* TaCoAl (space group Imma, orthorhombic): DFT (r2SCAN) minimum optical phonon frequency ω_min at the Γ point (imaginary modes negative) 56.73 1/cm
* ordered SnS₀.₂Te₀.₈ (space group R3̄m, rhombohedral): MACE-MPA-0 (machine-learned potential) minimum optical phonon frequency ω_min at the Γ point (imaginary modes negative) -37.27 1/cm
* NbMnRu₂ (space group P4/mmm, tetragonal): PBEsol+DMFT long-time d-shell moment in the paramagnet (maximum over sites) 3.579 μB, largest instantaneous d-shell magnetic moment 3.753 μB
* YLiSe2 (space group P-3m1): DFT (PBEsol) (remark: doubtful) phonon thermal conductivity along the c-axis at 300 K 1.467 W/(m K), directionally averaged lattice thermal conductivity at 300 K without isotope scattering 2.831 W/(m K)
* ordered ScAgAl₀.₇₅Ga₀.₂₅ (space group Imm2, orthorhombic): MACE-MPA-0 (machine-learned potential) (remark: doubtful: the cell and its end members may not have kept one structure) energy of mixing ΔE_mix (reference states: ScAgGa and ScAgAl, both in space group P6̄m2) -0.384 meV atom⁻¹
* Ag₂Se (space group Cmcm, orthorhombic): evGW0@r2SCAN theoretical energy gap 1.18 eV [measured: Ag2Se (orthorhombic, P212121): band gap = 0.15 eV]
* ordered Cd₀.₅Zn₀.₅S₀.₂₅Te₀.₂₅Se₀.₅ (space group Amm2, orthorhombic): Stillinger-Weber (force field) B_0 64 GPa
* ordered Al₀.₄In₀.₂Ga₀.₄As (space group Cm, monoclinic), +1.2% isotropic strain within the (010) plane: DFT (r2SCAN) volume per atom 24.3 Å^3/atom
* CuIn3As2S2 (space group P-4m2): DFT (PBEsol) elastic modulus C44 32.44 GPa, VRH Poisson's ratio 0.327, speed of sound (longitudinal, polycrystalline) 4.273 km s⁻¹, polycrystalline shear wave velocity 2.165 km s⁻¹, Debye temperature Θ_D from the average sound velocity 249.4 K
* ZnCdSn2P2As2 (space group C2), +1% uniaxial strain along [001]: DFT (r2SCAN) distance from Sn to its farthest first-shell neighbor 2.615 angstrom, average lateral strain -0.342 %
* La2Sc2InN5 (space group R3m): HISS theoretical energy gap 1.63 eV
* TaRh₂Cu (space group P4/mmm, tetragonal): PET-OMat-S (machine-learned potential) minimum optical phonon frequency ω_min at the Γ point (imaginary modes negative) 110.2 1/cm